Task: estimate the r²SCAN molecular dynamics result for one impact of a neutral 50 eV Ar atom on (2×1)-reconstructed silicon (100) surface with one fluorine atom bonded to each dimer atom (along the normal, straight-in line passing 1.28 Å from F (z = +1.5 Å) and 1.26 Å from Si (z = 0), z from the top, slab at 0 K) (remark: one trajectory, not a mean).
Answer: maximum depth d_max of Ar below the topmost host atom (negative above it) 1.83 Å, projectile–F distance of closest approach 1.63 Å, projectile–Si distance of closest approach 1.55 Å, largest recoil energy imparted to any one silicon atom of the target 12.17 eV and largest recoil energy imparted to any one fluorine atom of the target 8.57 eV